First-principles data

Ti3NiPt3Bi4 (Cm) by HSE06 → mean distance from Pt to its 7 nearest neighbours 2.694 Å, mean distance from Ni to its 7 nearest neighbours 2.604 Å